Calculated properties

With PBEsol, we obtain for WInN2 (P63/mmc, No. 194) a magnetic moment of 0.00 μB/atom. Calculations on Sc4AsSe4 (I4/m, No. 87) with r2SCAN yield a magnetic moment of 0.00 μB/atom. With r2SCAN, we obtain for chalcopyrite CuBS2 a magnetic moment of 0.00 μB/atom. Calculations on TaTiCrO6 (P42nm, No. 102) with r2SCAN yield a magnetic moment of 0.00 μB/atom. Calculations on In3Cu3Se2S4 (P-4m2, No. 115) with r2SCAN yield a magnetic moment of 0.00 μB/atom. Calculations on AlB2-type YB2 with r2SCAN yield a magnetic moment of 0.00 μB/atom. Calculations on SiO2 (R-3c, No. 167) with r2SCAN yield a magnetic moment of 0.00 μB/atom. With HSEsol, we obtain for Cd3MgSi4P8 (Cc, No. 9) a magnetic moment of 0.00 μB/atom.